DFT results

rVV10 predicts that WMo3O12 (space group Pm) (+1.5% uniaxial strain along [100], other dimensions held) has a hole conductivity effective mass (directional harmonic mean) of 1.840 mₑ, an E_strained − E_unstrained of 1.466 meV/atom and a uniaxial stress σ (positive in tension) of 2.334 GPa.
PBEsol gives Cs1 Na1 Se1 (space group F-43m) (remark: doubtful) a hole conductivity effective mass (directional harmonic mean) of 2.037 mₑ.
r2SCAN gives copper indium oxide (CuInO2) (space group P4mm) (remark: doubtful: it includes the strain energy of another functional's geometry) a heat of formation of -0.82 eV per atom.
PBEsol gives ZnS (space group P63mc) (-0.8% biaxial strain in the (0001) plane) a unit-cell edge length a of 3.756 Å, a unit-cell edge length c of 43.53 Å, a theoretical density of 4.260 g/cm3, a nearest-neighbor distance averaged over all atoms of 2.309 Å, a smallest first-neighbour distance of sulfur of 2.309 Å and a longest center-to-vertex distance in the S coordination polyhedron of 2.319 Å. In experiments on unstrained ZnS (phase not stated), the density is 4.04 g/cm³.
PBEsol gives ordered Ga0.75Al0.25As (space group P-4m2) (+1% biaxial strain in the (001) plane) a unit-cell edge length a of 4.066 Å, a unit-cell edge length c of 11.25 Å, a theoretical density of 4.784 g/cm3, a nearest-neighbor distance averaged over all atoms of 2.470 Å, a smallest first-neighbour distance of gallium of 2.472 Å and a longest center-to-vertex distance in the Ga coordination polyhedron of 2.476 Å.
SevenNet-l3i5 (machine-learned potential) predicts that zinc oxide (ZnO) (space group P6_3mc) has a C44 of 34.54 GPa, a ν (Hill average) of 0.367, an aggregate compressional wave velocity VP of 5.858 km s⁻¹, a transverse elastic wave velocity in the polycrystal of 2.688 km s⁻¹ and a θD from elastic constants of 389.7 K. As measured, ZnO (wurtzite, P63mc) has a Poisson's ratio of 0.35 (Voigt average from measured single-crystal stiffnesses), a transverse speed of sound of 2945 m/s and a Debye temperature of 416 K (calorimetric, low-temperature limit). As measured, ZnO (zincite, P63mc) has a longitudinal speed of sound of 6.4 km/s.
r2SCAN predicts that Br4 Cs1 Cu1 Rb1 (space group I-4m2) has a largest atomic spin magnetic moment of 0.480 Bohr magnetons.
PBEsol predicts that beta1-NiZn has a theoretical density of 8.971 g/cm3, a nearest-neighbor distance averaged over all atoms of 2.482 Å, a unit-cell edge length a of 2.669 Å, a unit-cell edge length c of 3.225 Å and an average of the 12 shortest interatomic distances from the Ni site of 2.544 Å. Experimentally, it has a = 2.76, c = 3.22 Å (β1, tetragonal AuCu type).
MACE-MPA-0 (machine-learned potential) gives Al1 La1 Nb1 O6 Pb1 (space group F-43m) (at 20 GPa) a V/N of 11.4 Å3/atom.
PET-OMat-S (machine-learned potential) gives Ge1 S1 Se1 Sn1 (space group R3m) (+2% biaxial strain in the (0001) plane) a V/N of 25.0 Å3/atom.
GFN1-xTB (tight binding) gives Al1 Ga2 In3 P6 (space group Cm) a θD from elastic constants of 324.3 K.
r2SCAN+D3(BJ) gives AgGaSSe (space group R3m) a theoretical density of 5.914 g/cm3, a nearest-neighbor distance averaged over all atoms of 2.502 Å, a unit-cell edge length a of 3.551 Å, a unit-cell edge length c of 44.52 Å and an average of the 4 shortest interatomic distances from the Ag site of 2.615 Å.
rSCAN gives ordered Si0.5Ge0.5 (space group R-3m) (-1.5% biaxial strain in the (11-20) plane, other dimensions held) a theoretical VBM–CBM gap of 0.57 eV. When Si0.5Ge0.5 (alloy, amorphous) is measured, the optical gap is 1.45 eV (film, hydrogenated a-Si,Ge:H, about 50 at.% Ge, glow discharge, Tauc plot).
PET-OMAD-S (machine-learned potential) predicts that Hf4AlC3 (space group P63/mmc) has a V/N of 14.3 Å3/atom.
WC predicts that Al1 Nb1 Ru6 (space group P4/mmm) (+3.6% biaxial strain in the (001) plane) has a N(E) within ~0.2 eV of EF of 1.439 states/eV per atom.
PBE gives K2TaNbO6 (space group Fm-3m) (-1.6% biaxial strain in the (001) plane) a theoretical density of 5.860 g/cm3, a nearest-neighbor distance averaged over all atoms of 2.150 Å, a smallest first-neighbour distance of potassium of 2.800 Å, a longest center-to-vertex distance in the K coordination polyhedron of 2.832 Å and a strain component in the direction normal to (001) of 0.626 %.